orthorhombic hafnium dioxide (Pca21, no. 29), Ti–vacancy complex (Ti_Hf–V_O), charge +1, spin 1/2, on the O site with 4 Hf at a mean 2.18 Å, about C1 symmetry, nucleus: Hf with 7 O at 2.03 to 2.26 Å, 3.36 Å from the atom with the most spin | HSE06 (remark: the electron may be partly the host's own) | ∫(ρ↑ − ρ↓) dV over the atom's Voronoi cell 0.003 electrons | d-orbital spin population in the atom's PAW sphere 0.002 electrons